Task: estimate the DFT (r2SCAN) result for Mg₄La₂PtAg(110) surface in No. 38 (9.7-Å-thick slab).
Answer: electron work function 3.5 eV

Task: estimate the PET-OMAD-S (machine-learned potential) result for Zr₅NbPt₂ in No. 115.
Answer: cell volume per atom 19 Å³ per atom

Task: estimate the optB88-vdW result for Rh₅AgIn₄(101) surface in No. 123 (12.5-Å-thick slab).
Answer: electron work function 4.1 eV

Q: What does rev-vdW-DF2 give for a sheet of As2SSe2 in R-3m (3 layers)?
A: The CBM depth below vacuum is 4.9 eV.